Relaxed structures from a DFT study of interstitial H near the interface of Al2O3 on cation-terminated In0.5Ga0.5As(001)

They can include metastable forms and reference structures, such as a clean host or a free molecule. Learned potentials proposed many of the starting structures, and made any amorphous part.

A periodic cell (Al58As48Ga28H3In28O98, charge +1), relaxed in HSE06:
263
Lattice="11.849 0 0 0 11.7451 0 0.4268 0.5867 31.418" pbc="T T T"
In 6.51 5.652 0.029
In 0.503 0.094 0.086
Ga 9.084 3.138 0.086
O 7.883 10.588 0.136
Ga 2.678 3.309 0.246
In 11.41 6.621 0.277
In 6.146 0.047 0.475
Ga 2.931 9.153 0.845
Ga 8.975 9.271 0.86
As 4.403 4.733 1.517
As 7.655 1.808 1.657
As 10.266 4.707 1.654
As 1.697 1.669 1.833
As 1.549 7.465 1.821
As 7.536 7.464 1.758
As 10.568 10.771 1.883
As 4.439 10.613 2.011
In 0.057 3.217 3.116
In 5.942 3.264 3.078
Ga 9.038 0.367 3.218
Ga 3.113 6.078 3.18
Ga 8.899 6.069 3.244
In 6.011 8.957 3.296
In 0.1 9.111 3.317
Ga 3.024 0.341 3.396
As 1.7 4.63 4.623
As 7.65 10.539 4.618
As 4.483 1.796 4.713
As 10.329 1.836 4.71
As 7.532 4.626 4.691
As 4.348 7.581 4.729
As 10.316 7.571 4.67
As 1.696 10.545 4.792
In 6.055 0.243 6.122
Ga 3.052 3.213 6.148
In 0.114 6.123 6.1
Ga 8.973 9.074 6.124
In 11.902 0.307 6.158
Ga 8.937 3.226 6.177
In 5.99 6.131 6.166
Ga 3.041 9.074 6.222
As 7.6 1.726 7.634
As 1.681 1.753 7.621
As 4.399 4.668 7.635
As 10.349 4.687 7.599
As 1.657 7.593 7.634
As 7.594 7.627 7.608
As 10.321 10.546 7.608
As 4.44 10.555 7.623
Ga 8.991 6.162 9.046
Ga 3.049 0.271 9.067
Ga 8.97 0.263 9.089
In 6.001 3.2 9.09
In 11.919 3.208 9.085
Ga 3.035 6.132 9.079
In 6.001 9.078 9.099
In 11.898 9.069 9.077
As 7.631 4.692 10.513
As 1.651 10.549 10.519
As 4.405 1.732 10.556
As 10.343 1.728 10.565
As 1.652 4.698 10.553
As 4.411 7.574 10.55
As 10.337 7.587 10.573
As 7.601 10.542 10.56
Ga 2.985 9.034 11.941
In 6.041 0.302 12.017
In 11.935 0.254 12.035
Ga 3.022 3.222 11.971
Ga 8.984 3.24 11.994
In 6.069 6.151 12.006
Ga 8.952 9.054 12.007
In 11.937 6.139 12.074
As 4.37 10.505 13.333
As 4.466 4.642 13.416
As 1.638 1.814 13.474
As 7.627 1.813 13.48
As 7.628 7.597 13.54
As 1.643 7.659 13.547
As 10.316 10.503 13.468
As 10.333 4.671 13.551
Ga 3.038 11.989 14.736
Ga 3.128 6.139 14.816
In 5.975 9.149 14.848
Ga 8.98 0.282 14.87
In 5.963 3.183 14.989
In 11.827 3.146 15.063
Ga 9.017 6.146 15.065
In 11.724 8.971 15.057
As 1.542 10.698 16.206
As 4.544 1.388 16.306
As 1.944 4.494 16.256
As 7.425 10.774 16.281
As 4.496 7.567 16.351
As 10.341 1.547 16.547
As 7.643 4.537 16.494
As 10.381 7.439 16.713
Ga 2.899 9.093 17.365
Ga 8.715 9.098 17.407
Ga 3.121 2.756 17.627
In 6.421 6.426 17.747
Ga 8.84 2.836 18.007
In 0.41 0.454 18.074
O 1.62 7.911 18.167
In 6.102 0.369 18.266
In 1.502 5.874 18.297
O 7.343 8.158 18.338
O 1.612 2.114 18.617
O 7.825 1.493 18.939
H 11.169 8.582 18.882
O 4.302 3.347 18.958
H 9.588 3.708 19.053
O 2.802 10.02 19.081
O 8.709 10.155 19.105
O 11.509 9.327 19.407
O 4.36 0.72 19.61
O 3.301 6.004 19.556
Al 1.43 8.888 19.596
Al 7.194 9.278 19.698
O 5.714 10.245 19.651
O 0.755 4.646 19.821
Al 4.585 4.834 19.806
O 6.011 5.884 19.765
O 11.678 11.631 20.038
Al 1.172 2.953 20.11
Al 10.105 10.682 20.112
Al 4.045 10.804 20.128
Al 4.401 2.263 20.598
O 11.958 7.141 20.623
Al 8.004 1.502 20.75
O 11.478 2.469 20.815
O 6.293 2.269 20.911
O 2.392 8.369 20.97
O 9.562 0.471 21.104
O 2.614 2.929 21.122
Al 3.13 6.825 21.089
O 7.24 8.215 21.158
Al 0.469 5.586 21.27
Al 6.235 6.722 21.346
O 9.726 9.45 21.326
O 4.742 4.059 21.389
O 8.6 3.101 21.515
Al 11.446 0.818 21.647
Al 11.059 8.306 21.55
O 3.244 10.674 21.8
Al 10.33 3.294 21.944
Al 6.775 3.706 21.94
O 7.354 11.983 21.948
O 2.145 5.671 22.022
O 4.603 6.925 21.993
O 4.338 1.245 22.193
O 10.961 4.942 22.216
O 1.264 0.92 22.415
O 6.967 5.459 22.351
Al 3.094 4.088 22.463
Al 8.518 8.559 22.465
O 0.423 9.213 22.456
Al 2.246 9.313 22.482
O 9.931 7.407 22.577
Al 6.004 1.125 22.656
Al 8.978 11.568 22.845
Al 2.909 12.151 22.829
O 10.858 11.473 23.044
O 11.039 2.353 23.265
O 6.544 2.726 23.385
O 1.634 3.76 23.624
Al 10.295 6.011 23.552
O 2.918 8.111 23.624
O 8.582 9.98 23.594
O 4.187 4.762 23.724
Al 1.06 2.078 23.806
O 7.636 7.714 23.81
Al 11.874 10.312 23.835
Al 3.842 6.566 23.862
O 8.859 1.217 23.975
Al 7.249 6.027 24.066
O 1.857 10.353 24.082
O 8.944 5.189 24.261
O 6.204 0.486 24.403
O 2.823 1.305 24.372
O 11.792 6.364 24.442
Al 7.35 1.809 24.637
Al 1.222 5.121 24.746
O 5.349 6.854 24.713
Al 10.333 1.722 24.935
Al 2.441 8.983 25.099
Al 8.216 8.965 25.065
O 12.111 1.462 25.241
O 11.068 9.579 25.21
Al 5.066 4.598 25.258
O 6.809 4.793 25.252
O 2.659 5.972 25.256
O 6.4 9.572 25.38
O 9.516 7.581 25.538
Al 8.551 4.168 25.739
Al 11.434 7.792 25.711
O 10.268 3.397 25.803
Al 3.717 1.455 25.907
Al 5.444 8.188 25.896
Al 6.118 11.241 25.883
O 4.66 3.004 25.984
O 7.864 2.549 26.083
O 1.277 8.328 26.206
O 3.767 8.76 26.203
O 9.773 0.527 26.289
O 1.071 4.319 26.32
O 4.607 11.807 26.554
O 8.632 9.724 26.655
Al 10.319 10.531 26.693
Al 0.765 1.067 26.851
O 4.554 5.356 26.886
Al 2.65 5.117 27.039
O 2.419 1.494 27.136
Al 11.453 3.688 27.112
O 11.167 6.582 27.051
Al 9.402 6.678 27.053
O 6.609 7.483 27.068
O 12.124 11.191 27.051
O 6.982 12.077 27.222
O 8.728 5.082 27.266
Al 8.489 1.316 27.403
Al 2.637 8.104 27.595
Al 4.877 3.671 27.756
O 11.574 2.084 27.875
O 1.945 6.47 27.982
Al 7.662 8.868 28.012
Al 5.628 6.347 28.116
O 3.13 3.821 28.215
O 10.851 9.47 28.192
O 4.201 7.564 28.385
O 6.076 9.714 28.406
Al 5.444 12.123 28.375
O 4.934 2.103 28.486
O 8.761 2.708 28.54
O 6.27 4.638 28.477
Al 12.134 6.225 28.455
O 8.889 7.502 28.452
Al 0.403 10.416 28.602
Al 8.01 4.256 28.736
O 11.782 4.513 28.697
O 1.998 9.537 28.666
Al 3.105 1.961 28.776
O 9.273 12.1 28.851
O 3.739 11.911 29.149
Al 10.644 1.386 29.256
Al 10.012 8.503 29.449
Al 5.224 8.573 29.409
O 8.467 9.546 29.479
O 6.207 7.126 29.737
O 11.465 7.216 29.675
O 11.808 11.76 29.718
Al 3.055 10.479 29.755
Al 8.104 11.191 29.797
O 6.538 12.031 29.845
O 1.73 2.132 29.916
Al 0.655 3.541 30.037
O 8.316 4.776 30.449
O 10.903 2.684 30.562
O 4.204 9.378 30.564
H 4.136 3.234 30.686
O 1.51 4.646 31.077
O 10.442 8.807 31.176
O 2.165 10.77 31.237

A periodic cell (Al58As48Ga28H2In28O98), relaxed in r2SCAN:
262
Lattice="11.849 0 0 0 11.7451 0 0.4268 0.5867 31.418" pbc="T T T"
In 6.535 5.629 0.024
In 0.47 0.112 0.066
Ga 9.103 3.138 0.106
O 7.893 10.601 0.14
Ga 2.672 3.313 0.247
In 11.446 6.598 0.278
In 6.145 0.061 0.468
Ga 2.914 9.166 0.861
Ga 8.988 9.275 0.856
As 4.399 4.737 1.516
As 7.664 1.81 1.663
As 10.271 4.707 1.665
As 7.548 7.465 1.747
As 1.697 1.663 1.826
As 1.563 7.46 1.833
As 10.565 10.776 1.889
As 4.435 10.621 2.008
In 0.064 3.21 3.125
In 5.94 3.265 3.082
Ga 9.039 0.361 3.228
Ga 3.125 6.075 3.191
Ga 8.899 6.071 3.246
In 6.014 8.955 3.287
In 0.097 9.108 3.32
Ga 3.022 0.341 3.397
As 1.714 4.622 4.629
As 7.658 10.529 4.621
As 4.482 1.787 4.716
As 10.33 1.827 4.718
As 7.541 4.622 4.694
As 4.356 7.578 4.735
As 10.316 7.562 4.675
As 1.705 10.536 4.794
In 6.058 0.232 6.129
In 0.12 6.113 6.107
Ga 8.977 9.063 6.132
In 11.908 0.295 6.169
Ga 3.06 3.202 6.157
Ga 8.942 3.217 6.184
In 5.998 6.123 6.178
Ga 3.045 9.065 6.229
As 1.695 1.738 7.627
As 7.613 1.713 7.638
As 4.405 4.652 7.641
As 10.356 4.67 7.605
As 1.668 7.579 7.64
As 7.609 7.615 7.617
As 4.444 10.539 7.628
As 10.325 10.529 7.615
Ga 8.977 0.245 9.098
Ga 3.058 0.253 9.078
In 6.009 3.181 9.105
In 11.928 3.188 9.101
Ga 3.043 6.113 9.088
Ga 9.005 6.146 9.057
In 11.902 9.049 9.094
In 6.008 9.062 9.113
As 7.653 4.671 10.515
As 1.67 10.526 10.524
As 4.415 1.706 10.567
As 10.351 1.7 10.573
As 1.67 4.675 10.561
As 4.417 7.55 10.553
As 10.34 7.565 10.588
As 7.614 10.526 10.567
In 6.053 0.277 12.045
Ga 3.035 3.194 11.988
Ga 8.998 3.216 12.007
In 6.088 6.131 12.013
Ga 3.001 9.01 11.956
Ga 8.951 9.034 12.027
In 11.952 6.113 12.092
In 11.945 11.963 12.052
As 4.492 4.611 13.413
As 4.383 10.47 13.351
As 1.655 1.777 13.482
As 7.648 1.792 13.491
As 10.322 10.466 13.479
As 10.337 4.647 13.554
As 1.664 7.635 13.553
As 7.622 7.585 13.556
Ga 3.171 6.124 14.811
Ga 3.039 11.94 14.76
In 5.969 9.123 14.912
Ga 9 12.002 14.887
In 5.982 3.158 15.019
In 11.822 3.102 15.069
Ga 9.035 6.143 15.075
In 11.723 8.923 15.086
As 2.005 4.425 16.192
As 1.574 10.611 16.212
As 4.579 1.324 16.305
As 7.48 10.731 16.307
As 4.461 7.542 16.406
As 7.671 4.526 16.505
As 10.377 1.49 16.558
As 10.404 7.373 16.74
Ga 2.88 9.059 17.525
Ga 8.798 9.074 17.471
Ga 3.179 2.712 17.615
In 6.457 6.443 17.747
Ga 8.895 2.815 18
In 0.514 0.39 18.075
In 1.589 5.807 18.218
O 1.516 7.866 18.204
In 6.152 12.084 18.3
O 7.391 8.158 18.389
O 1.652 2.119 18.591
O 7.869 1.5 18.942
O 4.345 3.356 18.934
H 9.654 3.694 19.026
O 3.004 10.04 19.032
O 8.755 10.17 19.116
O 3.347 6.017 19.528
O 4.394 0.743 19.611
Al 0.973 8.448 19.744
Al 7.261 9.304 19.745
O 5.817 10.311 19.703
O 0.804 4.665 19.795
Al 4.627 4.841 19.785
O 6.056 5.887 19.771
O 11.314 9.293 19.844
O 11.685 11.734 19.995
Al 1.199 2.959 20.082
Al 10.156 10.693 20.13
Al 4.099 10.81 20.129
Al 4.429 2.267 20.59
O 11.938 7.128 20.678
Al 8.045 1.509 20.756
O 11.509 2.532 20.817
O 6.319 2.258 20.914
O 2.325 8.364 20.911
O 9.611 0.552 21.116
O 2.644 2.946 21.095
Al 3.154 6.864 21.05
O 7.229 8.237 21.202
Al 0.504 5.569 21.269
Al 6.25 6.735 21.349
O 4.778 4.067 21.375
O 8.606 3.139 21.513
Al 10.927 8.456 21.465
O 9.539 9.697 21.522
Al 11.459 0.865 21.634
O 3.258 10.661 21.803
Al 10.337 3.32 21.937
Al 6.786 3.715 21.933
O 7.379 11.959 21.925
O 2.184 5.686 22
O 4.612 6.952 21.984
O 4.348 1.252 22.191
O 10.967 4.971 22.197
O 1.285 0.95 22.39
Al 3.113 4.093 22.443
O 6.971 5.471 22.362
Al 2.194 9.309 22.43
O 9.857 7.459 22.503
Al 8.443 8.626 22.55
O 0.363 9.161 22.516
Al 6.026 1.117 22.625
Al 9.014 11.49 22.801
Al 2.918 12.141 22.816
O 10.892 11.502 23.067
O 11.051 2.37 23.253
O 6.561 2.727 23.38
Al 10.285 6.069 23.486
O 1.631 3.778 23.6
O 2.897 8.119 23.598
O 4.193 4.764 23.711
O 8.533 10.013 23.74
Al 1.075 2.086 23.794
Al 3.822 6.572 23.834
O 8.867 1.191 23.942
O 7.598 7.724 23.87
Al 11.862 10.302 23.852
Al 7.272 6.022 24.064
O 1.845 10.37 24.074
O 8.967 5.211 24.244
O 6.197 0.482 24.385
O 2.827 1.319 24.359
O 11.771 6.389 24.421
Al 7.369 1.789 24.614
Al 1.199 5.132 24.727
O 5.31 6.831 24.735
Al 10.342 1.687 24.886
Al 2.431 8.992 25.075
Al 8.184 8.963 25.143
O 12.121 1.454 25.23
Al 5.073 4.628 25.248
O 2.646 5.971 25.246
O 11.048 9.583 25.236
O 6.825 4.798 25.258
O 6.369 9.562 25.424
O 9.495 7.589 25.566
Al 8.566 4.155 25.71
Al 11.424 7.796 25.706
O 10.265 3.372 25.775
Al 3.714 1.464 25.89
Al 5.42 8.17 25.908
Al 6.096 11.244 25.861
O 4.66 3.018 25.974
O 7.857 2.536 26.08
O 1.27 8.329 26.196
O 3.748 8.762 26.202
O 9.77 0.509 26.27
O 1.06 4.317 26.304
O 4.589 11.807 26.548
O 8.613 9.713 26.73
Al 10.305 10.521 26.71
Al 0.76 1.057 26.844
O 4.555 5.358 26.897
Al 2.645 5.114 27.022
O 11.169 6.576 27.045
O 2.415 1.496 27.129
Al 11.442 3.675 27.088
Al 9.403 6.66 27.063
O 6.604 7.472 27.082
O 12.115 11.184 27.067
O 6.964 12.066 27.212
O 8.755 5.046 27.259
Al 8.484 1.28 27.37
Al 2.621 8.108 27.585
Al 4.881 3.664 27.744
O 11.568 2.078 27.867
O 1.942 6.465 27.975
Al 5.626 6.331 28.123
Al 7.652 8.836 28.059
O 3.126 3.817 28.209
O 10.845 9.452 28.216
Al 12.133 6.213 28.447
O 4.192 7.566 28.388
Al 5.436 12.111 28.367
O 4.933 2.096 28.482
O 8.838 2.665 28.544
O 6.296 4.612 28.468
O 8.887 7.463 28.479
O 6.078 9.706 28.457
Al 12.23 10.423 28.625
Al 8.042 4.219 28.724
O 11.774 4.502 28.684
O 1.979 9.531 28.68
Al 3.1 1.957 28.767
O 9.254 12.045 28.816
Al 10.566 1.425 29.227
O 3.731 11.903 29.154
Al 5.205 8.559 29.435
Al 10.016 8.476 29.471
O 8.459 9.499 29.54
O 6.196 7.106 29.745
O 11.456 7.186 29.682
O 11.761 11.781 29.719
Al 3.039 10.473 29.765
Al 8.095 11.16 29.798
O 6.538 12.028 29.839
O 1.733 2.136 29.917
Al 0.651 3.542 30.024
O 8.339 4.748 30.437
O 10.904 2.685 30.57
O 4.184 9.37 30.586
H 4.132 3.253 30.686
O 1.502 4.658 31.07
O 10.478 8.809 31.191
O 2.141 10.772 31.245
